DFT results

Mg2CdZnO4 (space group Pm, No. 6), +1% (001) biaxial strain by DFT (PBEsol) (remark: doubtful) → static k value 8
LuAu2In (space group Fm-3m), +3% biaxial strain in the (001) plane by MS2 → electronic DOS in a window of about ±0.2 eV centered on the Fermi energy 0.388 states/eV per atom, ⟨vF⟩ 8.657 10⁵ m/s
cubic Laves phase ZrZn2, under an applied pressure of 5 GPa by optB88-vdW (remark: without LO-TO splitting) → top zone-centre optical mode 302 cm^-1
Li4YTaO6 (space group C2, No. 5) by revPBE → calculated Eg (direct) 4.140 eV